{"formula": "YInSnMoS8", "sg": "I-4m2", "xc": "DFT (LDA)", "remark": "doubtful: it includes the strain energy of another functional's geometry", "formation energy [eV per atom]": -0.67}
{"formula": "ordered Ti0.75Zr0.25O2", "sg": "Pmm2", "xc": "DFT-PBE", "remark": "doubtful: it includes the strain energy of another functional's geometry", "formation energy [eV per atom]": -3.13}